With r²SCAN, we obtain for rhombohedral CaAl<sub>2</sub>ZrO<sub>6</sub> [R32] (with the lattice vectors of CaAl<sub>2</sub>TiO<sub>6</sub>) a calculated bandgap energy of 4.23 eV.